Simulation summary

r2SCAN predicts that Ca₂Pt₃Ga (R-3m) has a bulk modulus of 127 GPa.

rev-vdW-DF2 gives AlAsO3 (R-3) a formation energy of -2.25 eV/atom.

HSE06 gives PbZrO₃ (I4/m) a calculated band gap of 3.46 eV.

r2SCAN predicts that Cu₇Al₃ (C2/m) has a formation energy of -0.20 eV/atom.

r2SCAN predicts that Zn₂SiO₄-III (Pnma) has a density of 4.27 g/cm³, an energy above competing phases of 14 meV/atom and a cohesive energy of 4.96 eV/atom. When Zn2SiO4 (rhombohedral, R-3) is measured, the density is 4.2 g/cm³.

r2SCAN predicts that Sc₂TiRh₅B₂ (P4/mbm) has a volume of 13.4 Å³/atom.

r2SCAN+rVV10 predicts that Hf₃AuN (Pm-3m) has a formation energy of -1.04 eV/atom.

r2SCAN predicts that TmRhSb (Pnma) has a density of 10.61 g/cm³, an energy above competing phases of -46 meV/atom and a states at Fermi level of 0.42 per eV per atom.

a search for surface states (r2SCAN) predicts that orthorhombic Ba₂In₂O₅ (remark: may differ on a face or cut of like energy) has a calculated reach of empty surface states into the gap of 0.09 eV, a calculated reach of filled surface states into the gap of 0.00 eV and a calculated part of the gap that surface states fill of 0.09 eV.

r2SCAN+rVV10 gives InSn₆Te₈ (R-3) a formation energy of -0.20 eV/atom.

r2SCAN+U+rVV10 gives CaCu₂O₄ (I4₁/amd) a density of 4.37 g/cm³ and an energy above competing phases of 153 meV/atom.

r2SCAN+rVV10 predicts that KNbO3 (Amm2) (face: (1 0 0)) has a surface energy of the lowest termination of (100) of 1.29 J/m².

r2SCAN predicts that Mg6SeS5 (C2/m) has a volume of 18.1 Å³/atom.

r2SCAN gives AgZn₂AlSe₄ (I-4) a volume of 23.6 Å³/atom.

the study of doping limits (r2SCAN, against HSE06's band edges) gives Ba2LuSbO6 (Fm-3m) a n-type doping limit below the conduction-band bottom of 1.409 eV and a p-type doping limit above the valence-band top of 0.74 eV.

PBEsol against the same mixture relaxed again predicts that eta-Hf3N2 (R-3m) (compare: mixture) has an energy in PBEsol above the mixture of its competing phases of -7 meV per atom.